Computed values

Within r2SCAN, a Ga atom (neighbours O at 1.84, 1.85 and 1.87 Å; nearest metal Zn at 2.91 Å; 1.74 Å from the defect) with the most spin in its sphere at an O vacancy (charge +1; the missing O was bonded to 1 Ga and 3 Zn; nearest metals Ga at 1.7 Å, Zn at 1.9 Å, Zn at 2.5 Å, Zn at 2.7 Å and Ga at 3.2 Å) in amorphous Ga-Zn mixed oxide with a molar Ga-to-Zn ratio of 1:5 (remark: a learned potential made the glass; this form is never the stable one in HSE06) is found to have a site-projected s spin magnetisation (PAW sphere) of 0.105 electrons, a spin-up minus spin-down p occupancy of the atom's PAW sphere of 0.111 electrons and a d spin density integrated over the atom's PAW sphere of 0.005 electrons.
Within r2SCAN-D4//ωB97X-D3(BJ), the gas-phase ion-pair formation e⁻ + Ru(CO)2(PMe3) → Ru(CO)2⁻ + PMe3⁺ + e⁻ (remark: not checked against measurements) is found to have a 0 K thermochemical limit for the reaction of 7.99 eV.
Within r2SCAN, a complex of C at an interstitial site and O at an interstitial site in Si (charge 0) (remark: such values missed their lab check; one k-point can split like atoms by about 0.3 eV; the frozen core may make Si's shifts 10 to 20% too large) is found to have a mean Si 2p BE shift vs. defect-free bulk in the initial-state approximation (2 atoms 4.2 Å from the defect centre, lower-valued of 2 groups at this distance) of -0.28 eV, a mean Si 2p BE shift vs. defect-free bulk in the initial-state approximation (2 atoms 4.2 Å from the defect centre, higher-valued of 2 groups at this distance) of -0.02 eV and an initial-state Si 2p BE shift vs. pristine bulk (one atom, 4.7 Å from defect center) of 0.28 eV.
Ni substituting for Hf in m-HfO₂ (charge -2, spin 1, about C1 symmetry, nucleus: Ni with 4 O at 1.97 to 2.20 Å, part of the defect and with the most spin) was studied in PBEsol on HSE06 geometries, where its Voronoi atomic spin population ρ equals 1.586 electrons.